{"formula": "V2Pt9Ga", "sg": "P4/mmm", "xc": "r2SCAN + SOC", "orbital moment μ_L of V for spins parallel to the c axis [μB]": 0.038, "orbital moment of V for a-axis magnetisation [μB]": 0.037}
{"formula": "PdAu4Zn", "sg": "C2/m", "xc": "r2SCAN", "E_f [eV/atom]": -0.18}
{"formula": "CdBeSe2", "sg": "Pna21", "xc": "r2SCAN", "effective mass of electrons [m_e]": 0.20}
{"formula": "La3Mg4Ga4", "sg": "Immm", "xc": "r2SCAN", "electronic DOS at the Fermi energy [per eV per atom]": 0.32}
{"formula": "CsTl(SeO4)2", "sg": "R-3", "xc": "r2SCAN", "valence-band separation E_v1 − E_v2 [eV]": 0.00}
{"formula": "ScNi12", "sg": "I4/mmm", "xc": "r2SCAN", "net magnetization [μB per atom]": 0.55}
{"formula": "Co3Pd5", "sg": "P4/mmm", "xc": "r2SCAN", "elastic shear modulus [GPa]": 64.8, "elastic modulus [GPa]": 174, "Poisson's ratio (μ)": 0.34, "mass density [g/cc]": 10.8, "K [GPa]": 181, "universal elastic anisotropy (A_U)": 2.2}
{"formula": "Sc4NiRh2Pd", "sg": "R-3m", "xc": "r2SCAN", "Pd-site V_zz [×10²¹ V/m²]": -0.91, "asymmetry parameter η of the Pd EFG tensor": 0.00, "magnitude of the Pd quadrupole coupling constant [MHz]": 14.5, "highest pure quadrupole resonance frequency of palladium [MHz]": 4.35}
{"formula": "Cs2LiUCl6", "sg": "Fm-3m", "xc": "HSE06", "theoretical direct band gap [eV]": 3.18}
{"formula": "RbFeSbF6", "sg": "P1", "xc": "r2SCAN+U shifted to the HSE06 gap", "direct absorption edge (α = 1 μm⁻¹) [eV]": 4.23, "theoretical absorption onset relative to the band gap [eV]": 0.17, "direct absorption edge (α = 10 μm⁻¹) [eV]": 5.76, "linear absorption coefficient (direct transitions, 589 nm) [per μm]": 0.00, "photovoltaic efficiency limit of a 0.5 μm film from direct optical transitions [%]": 0.0}
{"formula": "Sc2WRu3", "sg": "P-3m1", "xc": "r2SCAN", "electronic DOS at the Fermi energy [per eV per atom]": 0.22}
{"formula": "Sc6OsO12", "sg": "R-3", "xc": "r2SCAN", "effective mass of electrons [m_e]": 3.20}